Calculated properties

We ran transition-state theory on rev-vdW-DF2//r²SCAN+rVV10 (no better than guessing on published processes) on the initial uptake of pentakis(dimethylamido)tantalum after the inhibitor acetic acid (100 Pa; a layer with a one-molecule gap in each cell wherever it stays) on clean Ru(0001) compared with amorphous SiO$_{2}$ with an OH density of 4.1 nm⁻² (precursor gas at 10 Pa) (remark: this method missed its lab check on sticking probabilities; first steps on ideal surfaces, not a film's selectivity; one patch of a glass that a learned potential made; the slab has a lower form; this approach missed its lab check on selectivity; uptake on Ru(0001) is rough; uptake on SiO2 is rough) and found that its log10 of the uptake rate on Ru(0001) over that on SiO2 (150 °C) is -21.9.